PBEsol gives polar orthorhombic (Pca21) ZrO$_2$ with Ge on 3.12% of the cation sites and Sn on 3.12% of the cation sites (0 GPa, one Zr$_{30}$GeSnO$_{64}$ quasirandom supercell, spatially uniform +P to −P switching, cross-plane oxygen motion through Pbcm) (remark: not checked against measurements) a ferroelectric switching barrier of 138.3 meV per formula unit, an E$_{reversed}$ − E$_{initial}$ (dopants fixed in place) of 1.1 meV per formula unit and a spontaneous polarization P$_s$ (half the switched charge along c) of 72.0 μC/cm2.
r²SCAN ΔSCF gives Se at the S position next to Ti at the Mo position in 2H-MoS$_2$ (2H polytype, at the measured lattice, charge -2, atom: Mo with 5 S at 2.39 to 2.40 Å and 1 Se at 2.52 Å, 2.5 Å from the defect) (remark: such values missed their lab check, which had only other elements) a Mo 3d XPS chemical shift relative to the defect-free host of -1.05 eV, a Mo 3d BE shift due to initial-state effects, relative to the perfect lattice of -1.02 eV and a final-state term of the Mo 3d CLS (referenced to the defect-free bulk) of -0.03 eV.
ωB97M-V/C-PCM//B3LYP-D4 predicts that the aqueous cleavage of the Si-O bond of Si(SiH3)3-OH (a cluster model of silicon) by F⁻ (explicit solvation by 3 further H2O, 1 mol dm⁻³ etchant, by an associative mechanism) (remark: this method missed its lab check; rough, as its top isn't a saddle) has a log10(k$_{Eyring}$/s⁻¹) per bond at 25 °C with 1 mol/L etchant of -1.4.
PBEsol on HSE06 geometries predicts that C on Al's site next to Y on Al's site in α-Al2O3 [R-3c] (charge 0, spin 1/2, about C1 symmetry, nucleus: C with 3 O at 1.38 to 1.39 Å, part of the defect and with the most spin) has an isotropic ¹³C hyperfine coupling constant of 345 MHz, an anisotropic ¹³C HFC A$_{aniso}$ (A∥ = A$_{iso}$ + 2A_aniso) of 71.8 MHz and a net spin within the atom's Voronoi cell of 0.612 electrons.
r²SCAN+rVV10 predicts that isolated Sn atom on defective free-standing ML 1H-MoTe$_2$ (one V_Te, upper Te sublayer) (at the energy maximum along the penetration reaction coordinate) has a Δz from the sheet mid-plane (positive upward) of -2.05 Å, a q$_{Bader}$(Sn) of 0.39 e, a Hirshfeld spin population of Sn, N↑ − N↓ of 0.00 Bohr magnetons, a total spin moment M$_{tot}$ of 0.0 Bohr magnetons, a nearest-neighbour Sn–Te distance of 2.66 Å and a nearest-neighbour Sn–Mo distance of 2.69 Å.
r²SCAN-D4/SMD//B3LYP-D4 predicts that the reaction of Sn(OH)(CH$_3$)$_2$(OSn(OH)$_2$(CH$_3$)) with H$_3$PO$_4$ in water to give Sn(OH)(CH$_3$)$_2$(OP(O)(OH)$_2$) and Sn(OH)$_3$(CH$_3$) (1 M in pure H2O, no dissociation, no explicit solvent waters) (remark: checked against only a few measurements) has a Gibbs free energy of reaction at 25 °C of -44.3 kJ mol⁻¹.
r²SCAN gives an O atom (bonded to 2 In and 2 Zn; 2.87 Å from the defect) at an O vacancy (charge +2; the missing O was bonded to 2 In and 2 Zn; nearest metals In at 2.1 Å, Zn at 2.2 Å, In at 2.6 Å, Zn at 2.8 Å and In at 3.4 Å) in non-crystalline In–Ga–Zn oxide with [In]:[Ga]:[Zn] = 5:1:3 (remark: such values missed their lab check; a learned potential made the glass; the sign means little, as η is near 1) a ¹⁷O quadrupolar coupling constant C_Q of 2.38 MHz and a η (EFG) of 0.91.
LAK on r²SCAN geometries predicts that an O atom (bonded to 3 Ga; 3.12 Å from the defect) at an O vacancy holding one H (charge +1; as H on metal; the missing O was bonded to 3 Ga; nearest metals Ga at 1.6 Å, Ga at 2.0 Å, Ga at 3.0 Å, Ga at 3.1 Å and Zn at 3.3 Å) in non-crystalline Ga-Zn oxide of metal composition Ga:Zn = 5:1 (remark: such values missed their lab check; a learned potential made the glass; includes a lasting rearrangement of the glass) has a ¹⁷O quadrupolar coupling constant C_Q of 5.81 MHz.
transition-state theory with Eckart tunneling on PBE0-D3(BJ)//ωB97X-D3(BJ) predicts that the gas-phase protolysis SiH(N(CH3)2)(NH2)2 + NH3 → Si(N(CH3)2)(NH2)3 + H2 (remark: the same calculation in ωB97M-V missed its lab check on rates) has a log10 of the bimolecular rate constant in cm³/(molecule·s) at 100 °C (high-pressure limit) of -32.8, a log10 of the bimolecular rate constant in cm³/(molecule·s) at 200 °C (high-pressure limit) of -29.0, a log10 of the bimolecular rate constant in cm³/(molecule·s) at 300 °C (high-pressure limit) of -26.4 and a log10 of the bimolecular rate constant in cm³/(molecule·s) at 400 °C (high-pressure limit) of -24.6.
r²SCAN+rVV10 gives the reaction SiH2Cl2(g) → SiH2Cl* + Cl* (dissociative adsorption; SiH2Cl goes to the N rest atom and Cl to the Ga adatom) at an adatom and the nearest rest atom (bare Ga and bare N) on clean (2×2)-reconstructed GaN(000$\bar{1}$) with gallium adatoms (lateral cell area of 1.05 nm²) a d(Si-N) of the new bond, product of 1.75 Å and a d(Cl-Ga) of the new bond, product of 2.13 Å.
PBEsol on rescaled r²SCAN geometries predicts that the bound Br–vacancy pair, with the vacancy on the Si site, in TiSi [Pnma] (Br coordination: 5 Ti + 2 Si, incl. E$_f$ of the Si vacancy, μ_Br from Br$_2$(g), μ_Si from elemental Si) (remark: not checked against measurements) has an energy of solution ΔE$_{sol}$ (ZPE not included) of 2.69 eV and a ZPE-corrected solution energy (ZPE from r2SCAN) of 2.72 eV.
r²SCAN+rVV10 on rescaled r²SCAN geometries predicts that Br$_{i}$ migration in VSi$_2$ [P6$_2$22] (stable configuration: substitutional Br on the Si sublattice plus the ejected Si atom) (remark: not checked against measurements; the lowest interstitial has a host atom off its site, which may take a high barrier to reach; in the undisturbed crystal it would dissolve less, bind to vacancies much more strongly and perhaps move faster; the small cell strains the saddle, raising its energy) has a 3D migration energy barrier E$_m$ without zero-point correction of 1.87 eV and a migration energy E$_m$ for three-dimensional diffusion including r2SCAN ZPE of 1.87 eV.
ωB97X-D3(BJ) predicts that the gas-phase oxidative addition Ir(MeC(NMe)2)(CO)$_2$ + N$_2$H$_4$ → Ir(MeC(NMe)2)(NH$_2$)$_2$(CO)$_2$ (Me-amd: N,N'-dimethylacetamidinate) has a Hirshfeld charge on Ir in the product of 0.32 e.
rev-vdW-DF2 predicts that atomic F on the Rh(100) surface (the most weakly bound atom of an adsorbed layer of 5.2 F atoms/nm² (3 per cell), with the others left on the surface, most stable site) has a height of the fluorine atom over the uppermost atoms of the pristine surface of 1.60 Å, a shortest d(F–Rh) of 2.09 Å, a distance from F to its nearest F neighbor in the adlayer of 2.81 Å and a q$_{Bader}$(F) of -0.57 e.
PBE0-D3(BJ)//ωB97X-D3(BJ) predicts that the gas-phase ligand exchange Ir(acac)(cod) + TiCl4 → Ir(cod)Cl + Ti(acac)Cl3 (acac: acetylacetonate, cod: 1,5-cyclooctadiene) (remark: not checked against measurements) has a ΔH$_{TS}$ (298 K, singlet, step 1 of 2, vs. separated reactants) of -23.9 kJ mol⁻¹.
harmonic transition-state theory on r²SCAN+rVV10//rev-vdW-DF2 predicts that SiHCl$_3$(a) → SiHCl$_2$(a) + Cl(a) on Si-terminated NiSi$_2$(111) predosed to a coverage of 15.6 Ni atoms/nm² (lateral cell area: 1.15 nm²) (remark: the same calculation in rev-vdW-DF2 missed its lab check on clean surfaces' barriers; may be too fast, as any rise to the separated fragments isn't counted; a reactant or product has no intact minimum) has a log10 k$_b$ (s⁻¹ per site, unit coverages) at 300 °C of 5.1.
rev-vdW-DF2 predicts that the reaction Ni(tmeda)Cl2* → Ni(CH3N(CH3)CH2CHN(CH3)CH3)Cl2* + H* on Al/Ni-terminated NiAl(110) precovered with 21.9 Ni per nm² (1.64 nm² cell, tmeda: tetramethylethylenediamine) (remark: this method missed its lab check on clean surfaces' barriers; the barrier may be too low, as DFT didn't follow the whole path) has an E$_a$,app (from the gas-phase reactant) of -1.33 eV and a transition-state destabilization relative to the clean surface, both energies referenced to the gas (positive = less stable) of -1.88 eV.
r²SCAN gives a Pt substitutional next to Li in an interstitial position in diamond cubic Si [Fd$\bar{3}$m] (charge -1, Cs symmetry, local vibrational mode: the only one, mainly a stretch of Si-Li) (remark: the ground state's spin is unsure) a mode KE fraction on one Si (2.47 Å from defect Li) of 0.40, a fractional contribution to the mode kinetic energy from a Si atom in the neighbourhood of the defect of 0.18, a fractional contribution of the defect's lithium atom to the kinetic energy of the mode of 0.14, a mode KE fraction on one Si (2.64 Å from defect Li) of 0.05, a higher of the kinetic energy distribution (KED) fractions for the 2 silicon atoms 2.45 Å from the defect's lithium of 0.04 and a fraction of the mode's kinetic energy on a Si atom 2.45 Å from the defect's Li atom (smaller fraction of 2 such atoms) of 0.02.
PW6B95-D3(BJ)//ωB97X-D3(BJ) predicts that the bimolecular gas-phase exchange RhF$_6$ + Zn(C$_2$H$_5$)$_2$ → Rh(C$_2$H$_5$)F$_5$ + Zn(C$_2$H$_5$)F (remark: not checked against measurements; a species has a lower, rearranged form; a species is a high-lying quartet, not what would really form) has a heat of reaction ΔH at 298 K of -251.6 kJ mol⁻¹.
DD-RSH-CAM predicts that Ti in an interstitial position in 2H-MoTe$_2$ [P6$_3$/mmc] has a nearest-neighbour Ti–Te distance, charge state +2 of 2.80 Å, a nearest-neighbour Ti–Mo distance, charge state 0 of 2.42 Å, a nearest-neighbour Ti–Mo distance, charge state -1 of 2.60 Å and a nearest-neighbour Ti–Mo distance, charge state -2 of 2.64 Å.
r²SCAN+rVV10 predicts that one H2 molecule in a-Na$_2$Si$_2$O$_5$ (at one cell's bottleneck, in a ring of 2 Na, 3 Si and 5 O atoms, centred 2 Å from the nearest atom of the undisturbed glass, closest contact H to O 2.15 Å) (remark: a learned potential made the glass; a lower path may be missing) has a site-to-site jump distance across the barrier of 2.1 Å, a maximum net displacement of a glass atom in the jump over the barrier of 0.5 Å, an E$_m$ of that single hop from its higher-energy site (coarser settings) of 0.08 eV and an energy barrier for that single jump from its lower-energy side at coarser settings of 0.18 eV.
r²SCAN molecular dynamics predicts that the recoil ejection of In from the surface of bare InP(110) slab (single trajectory, 6.631 eV given to the In 0.64 Å lower than the top atom of the slab (3 In-P bonds to the surface), directed 25° off the outward normal along a random unobstructed azimuth, 1.47 nm² lateral cell, 0 K) has a restoring force on In at 162.27 fs of 0.83 eV/Å, a restoring force on In at 199.83 fs of 0.83 eV/Å and a restoring force on In at 245.75 fs of 0.32 eV/Å.
PBEsol ΔSCF on HSE06 geometries predicts that an O atom (bonded to 1 Si at 1.68 Å and 2 Hf at 2.15 to 2.40 Å; bonded to the added Si; 1.3 Å into the amorphous HfO2 from the interface) at an In dangling bond (backed by two As and one O) with Si in place of the In (charge +1; spin moment 1 μB; 0.1 Å into the InAs from the interface) in a stack of HfO2 on In-terminated InAs(001) (remark: atoms' shifts narrowly missed their lab check; one small model of the interface) has an O 1s core-level shift in the initial-state approximation, with respect to the same atom in the absence of the defect of 1.18 eV and a final-state (screening) contribution to the O 1s binding energy shift relative to the same atom in the defect-free structure of 0.10 eV.
DLPNO-CCSD(T)/CBS//B3LYP-D4 plus ωB97M-V/SMD solvation gives the aqueous oxidation of the Si-Si bond of SiH(SiH3)F-SiH3 (a cluster model of silicon) by H2O2 with HF (3 further explicit waters, etchant at 1 mol/L, its parts already together, multistep oxidation) (remark: this method missed its lab check) a ΔG of the adduct intermediate with respect to the separate reactants at 25 °C of 55.2 kJ mol⁻¹, a G(TS2) − G(separated reactants), 2 Si–O bonds form, Si–Si breaks, O–O breaks, 25 °C of 87.6 kJ mol⁻¹ and a Gibbs energy ΔG of the post-reactive complex relative to the reactants at infinite separation (25 °C) of -512.2 kJ mol⁻¹.
harmonic transition-state theory on r²SCAN+rVV10//rev-vdW-DF2 gives the reaction Hf(NH2)Cp2Cl2* → HfCp2(NH)Cl2* + H* on Hf/N-terminated HfN(100) (remark: the same calculation in rev-vdW-DF2 missed its lab check on barriers) a log10 k$_b$ (s⁻¹ per site, unit coverages) at 300 °C of 4.9.
RPBE//rev-vdW-DF2 gives O$_3$(ad) on a Ru(10$\bar{1}$5) slab preloaded with 1.8 acac ligands per nm² (1.69 nm² cell, acac: acetylacetonate) (remark: the same calculation in rev-vdW-DF2 missed its lab check on clean surfaces; the program warned about an electronic state; includes a transfer of charge that depends on the cell, and is probably overstated; an adsorbed state may be short-lived; only a state on top of the layer, and a chemisorbed one may have been missed; it may split as it lands) a surface binding energy of the adsorbate, E$_b$ (negative if bound) of -0.51 eV.
r²SCAN+rVV10 on rescaled r²SCAN geometries predicts that the bound B–vacancy pair, with the vacancy on the C site, in AlV$_2$C [P6$_3$/mmc] (B uptake from B$_2$H$_6$ with H$_2$ evolution, at a site bordered by 6 V, counting the cost of creating the vacancy by moving one C to its elemental phase) (remark: not checked against measurements) has an energy of solution ΔE$_{sol}$ (ZPE not included) of 0.82 eV and a ZPE-corrected solution energy (ZPE from r2SCAN) of 0.51 eV.
r²SCAN on HSE06 geometries predicts that a Mo substitutional in cubic diamond (C) (charge state 0, S = 1, approximately T$_d$ symmetry) has a total net spin on carbon atoms of 0.57 electrons and a total net spin on molybdenum atoms of 1.44 electrons.
r²SCAN gives a W atom (bonded to 1 H at 1.87 Å and 10 W at 2.61 to 3.27 Å; bonded to the added H; in the electrode's outer plane) at H on O's site (1.8 Å into the monoclinic HfO2(010) from the electrode's outer plane) in a stack of W(110)/m-HfO$_2$(010)/W(110) stack with 5.6 extra O atoms per nm² (remark: one small model of the interface; includes a wider rearrangement of the stack) a ground-state atoms-in-molecules (AIM) charge on W of 0.19 e.
HSE06 gives Be at the Si position next to Ge at the Si position in 4H-SiC (4H phase, net charge -1, total spin 1/2, both on silicon h sites, approximate point group C1) a total net spin on beryllium atoms of 0.05 electrons, a total net spin on carbon atoms of 0.91 electrons, a total net spin on germanium atoms of 0.01 electrons and a total net spin on silicon atoms of 0.03 electrons.
PBEsol predicts that random substitution of aluminum by platinum in Al [Fm$\bar{3}$m] (concentration of 12.0 per 100 host sites) has a typical Pt–Pt NN distance of 3.14 Å, a typical separation of Pt from its nearest Al neighbour of 2.64 Å and a typical Al–Al NN distance of 2.75 Å.
ωB97X-D3(BJ) gives gaseous Sn(CH3O)(CH3)3 a magnitude of the dipole moment of 2.08 D.